formula & symmetry & case & measured & functional & remark & surface energy [J/m²] \\
\hline
hcp Zr(0001) slab & - & thickness t = 10.3 Å & Zr (α (hcp), P63/mmc): mean surface energy 1.9 J/m² & PET-OMat-S (machine-learned potential) & - & 1.82 \\
bcc Mo(001) slab & - & thickness t = 7.9 Å & Mo (bcc, Im-3m): mean surface energy 2.2 J/m² & WC & doubtful: it includes the strain energy of another functional's geometry & 3.61 \\
SnPbSeTe(100) slab & No. 129 & thickness t = 8.8 Å & - & MACE-MPA-0 (machine-learned potential) & - & 0.18 \\
CdSb & Pbca & (001) surface, 4.3 Å film & - & DFT-PBEsol & - & 0.38 \\
MnP-type IrSi & Pnma & (001) surface, 12.5 Å film & - & DFT-PBE & doubtful: it includes the strain energy of another functional's geometry & 2.41 \\
Co$_2$GeSi(100) slab & No. 12 & thickness t = 17.3 Å & - & DFT-PBEsol & doubtful: it includes the strain energy of another functional's geometry & 2.03 \\
chalcopyrite AgGaS$_2$(110) slab & - & thickness t = 4.1 Å & - & PET-OMat-S+D3(BJ) (machine-learned potential) & - & 0.51 \\
B2 NiAl(110) slab & - & thickness t = 4.0 Å & - & EAM (force field) & - & 1.88 \\
TaNbC$_2$(110) slab & No. 123 & thickness t = 4.4 Å & - & r²SCAN+rVV10 & doubtful: it includes the strain energy of another functional's geometry & 1.98 \\
Mg2CdO3 & I4/mmm & (110) surface, 4.4 Å film & - & DFT-PBE & doubtful: it includes the strain energy of another functional's geometry & 0.51 \\
α′-CoFe(110) slab & - & thickness t = 8.0 Å & - & DFT-PBE & - & 2.31 \\
orthorhombic MgSiN2 & Pna21 & (100) surface, 7.9 Å film & - & DFT-PBE & doubtful: it includes the strain energy of another functional's geometry & 1.99 \\